cubic SRO(221) slab in Pm-3m, #221, terminated by a half-occupied layer of RuO2, with SrO beneath / DFT (r2SCAN) / mean in-plane tensile surface stress 0.1 N/m
BaPd2Bi2 in P21/m, (100) surface, ending in Pd over BaPdBi / r²SCAN+rVV10 / mean in-plane tensile surface stress 1.2 N/m
monoclinic niobium dioxide (NbO2) in P21/c, #14, (001) facet, O-terminated, with O and Nb beneath / DFT (r2SCAN) / mean in-plane tensile surface stress 1.5 N/m
orthorhombic Y5Ir2In4(100) slab in Pbam, #55, Y-terminated, with In beneath / DFT (r2SCAN) / mean in-plane tensile surface stress 0.5 N/m
monoclinic SrFe(AsO4)2(100) slab in C2/m, #12, O-terminated, with O and As beneath / r²SCAN+U / mean in-plane tensile surface stress 0.7 N/m
monoclinic AgNb2PS10(100) slab in C2/c, #15, S-terminated, with Ag beneath / r²SCAN+rVV10 / mean in-plane tensile surface stress -0.2 N/m
cubic MoZn6(110) slab in Fm-3m, #225, terminated by a half-occupied layer of Zn, with MoZn2 beneath / DFT (r2SCAN) / mean in-plane tensile surface stress 0.5 N/m
hexagonal GdFe4B(10-11) slab in P6/mmm, #191, terminated by a half-occupied layer of Gd, with Fe beneath / DFT (r2SCAN) / mean in-plane tensile surface stress 0.8 N/m
eta-Ti3Cu3O(100) slab, terminated by a half-occupied layer of Cu2O2, with 2 Cu beneath / DFT (r2SCAN) / mean in-plane tensile surface stress 1.3 N/m
CsP7 in Pbcm, (100) surface, ending in P over 2 P / r²SCAN+rVV10 / mean in-plane tensile surface stress 0.2 N/m
cubic Laves phase TmIr2(311) slab, terminated by a half-occupied layer of Ir, with Tm beneath / DFT (r2SCAN) / mean in-plane tensile surface stress 2.9 N/m
tetragonal MgFeIr4Ga2(101) slab in P4/mmm, #123, terminated by a half-occupied layer of MgFe, with 2 Ir beneath / DFT (r2SCAN) / mean in-plane tensile surface stress 1.8 N/m
monoclinic La2NiIrO6(11-3) slab in P21/c, #14, O-terminated, with 3 O beneath / DFT (r2SCAN) / mean in-plane tensile surface stress 1.8 N/m
tetragonal LaZn2AlGe(112) slab in P4/nmm, #129, ZnGe-terminated, with La2Zn2Al2 beneath / DFT (r2SCAN) / mean in-plane tensile surface stress 1.8 N/m
orthorhombic Sr2MoO4(001) slab in Pbca, #61, terminated by a half-occupied layer of O, with O, Sr2Mo, O, 2 O and O beneath / r²SCAN+U / mean in-plane tensile surface stress 0.3 N/m
orthorhombic Sc3Sb2Se(011) slab in Immm, #71, terminated by a half-occupied layer of Se, with Sc beneath / DFT (r2SCAN) / mean in-plane tensile surface stress -0.4 N/m
orthorhombic YAlGe(001) slab in Cmcm, #63, terminated by a half-occupied layer of Al, with YGe beneath / DFT (r2SCAN) / mean in-plane tensile surface stress 1.2 N/m
monoclinic SrCa2LaTe4(001) slab in P2/m, #10, terminated by a half-occupied layer of SrCa, with 2 Te beneath / r²SCAN+rVV10 / mean in-plane tensile surface stress 0.0 N/m
VRh2Zn in Pmmm, (001) surface, ending in half a plane of Zn over Rh / DFT (r2SCAN) / mean in-plane tensile surface stress 3.9 N/m
monoclinic Y2Ti3Si4(010) slab in P21/c, #14, terminated by a half-occupied layer of Ti, with Si beneath / DFT (r2SCAN) / mean in-plane tensile surface stress 0.5 N/m
monoclinic Sr6Si2O(001) slab in P21/c, #14, terminated by a half-occupied layer of O, with 2 Sr beneath / DFT (r2SCAN) / mean in-plane tensile surface stress -0.3 N/m
monoclinic In2F3(20-1) slab in C2/m, #12, F-terminated, with In beneath / DFT (r2SCAN) / mean in-plane tensile surface stress -0.4 N/m
tetragonal ThCr2Ge2(001) slab in I4/mmm, #139, terminated by a half-occupied layer of Th, with Ge beneath / DFT (r2SCAN) / mean in-plane tensile surface stress 0.9 N/m
trigonal CaLa2Se3(10-10) slab in P-3m1, #164, terminated by a half-occupied layer of CaSe, with LaSe beneath / r²SCAN+rVV10 / mean in-plane tensile surface stress 0.5 N/m